benitoite-type BaZrSi3O9, holes in the valence band | HSE06 + spin-orbit coupling | highest power factor over relaxation time (300 K) 12 ×10¹⁰ W/(m K² s) | highest power factor over relaxation time (600 K) 24 ×10¹⁰ W/(m K² s) | highest power factor over relaxation time (900 K) 28 ×10¹⁰ W/(m K² s)
hexagonal BaBr2, holes in the valence band | HSE06 + spin-orbit coupling | highest power factor over relaxation time (300 K) 12 ×10¹⁰ W/(m K² s) | highest power factor over relaxation time (600 K) 20 ×10¹⁰ W/(m K² s) | highest power factor over relaxation time (900 K) 23 ×10¹⁰ W/(m K² s)
CsNbF6 (R-3, no. 148), electrons in the conduction band | r2SCAN + spin-orbit coupling (remark: The electrons are so heavy that they may hop rather than move in bands, which the calculation assumes) | highest power factor over relaxation time (300 K) 2.8 ×10¹⁰ W/(m K² s) | highest power factor over relaxation time (600 K) 1.6 ×10¹⁰ W/(m K² s) | highest power factor over relaxation time (900 K) 1.1 ×10¹⁰ W/(m K² s)
Cd(BH4)2 (P42nm), electrons | HSE06 + spin-orbit coupling | highest power factor over relaxation time (300 K) 3.3 ×10¹⁰ W/(m K² s) | highest power factor over relaxation time (600 K) 11 ×10¹⁰ W/(m K² s) | highest power factor over relaxation time (900 K) 22 ×10¹⁰ W/(m K² s)
Ag3VSe3S (R3m, no. 160), holes in the valence band | r2SCAN + spin-orbit coupling (remark: The undoped crystal's own electrons and holes change the coefficient by 10 μV/K or more up to 10¹⁸ per cm³ at 600 K and up to 10¹⁹ at 900 K, and the second set's often at heavier doping and lower temperature too. Those values hang on the gap, and on giving electrons and holes the same relaxation time. r2SCAN usually makes a gap too narrow. HSE06 gives these bands a gap of 1.53 eV) | highest power factor over relaxation time (300 K) 16 ×10¹⁰ W/(m K² s) | highest power factor over relaxation time (600 K) 40 ×10¹⁰ W/(m K² s) | highest power factor over relaxation time (900 K) 59 ×10¹⁰ W/(m K² s)
ferrielectric CuInP2S6, holes in the valence band | r2SCAN + spin-orbit coupling | highest power factor over relaxation time (300 K) 22 ×10¹⁰ W/(m K² s) | highest power factor over relaxation time (600 K) 39 ×10¹⁰ W/(m K² s) | highest power factor over relaxation time (900 K) 42 ×10¹⁰ W/(m K² s)
PbSnS3 (Pnma), holes | HSE06 + spin-orbit coupling | highest power factor over relaxation time (300 K) 7.7 ×10¹⁰ W/(m K² s) | highest power factor over relaxation time (600 K) 16 ×10¹⁰ W/(m K² s) | highest power factor over relaxation time (900 K) 23 ×10¹⁰ W/(m K² s)
K2CuNbSe4 (Fddd, no. 70), holes in the valence band | r2SCAN + spin-orbit coupling | highest power factor over relaxation time (300 K) 12 ×10¹⁰ W/(m K² s) | highest power factor over relaxation time (600 K) 26 ×10¹⁰ W/(m K² s) | highest power factor over relaxation time (900 K) 34 ×10¹⁰ W/(m K² s)